DFT results

α-quartz SiO₂ [P3₂21], germanium-for-silicon substitution (Ge_{Si}), charge -1, spin 1/2, about C1 symmetry, nucleus: O with 2 Si at 1.60 to 1.63 Å, 3.29 Å from the atom with the most spin
functional: r2SCAN on HSE06 geometries
remark: a lower, rearranged state exists
¹⁷O quadrupole coupling constant: -5.44 MHz
atomic spin population (Voronoi partitioning): 0.024 electrons